First-principles data

gaseous BiCl; PBE0-D3(BJ) (remark: spin-orbit coupling is treated only roughly); r(Bi-Cl) between the central atom and the ligand: 2.432 Å; intrinsic atomic orbital charge on the central Bi: 0.37 e; net Bader charge on the Bi center: 0.54 e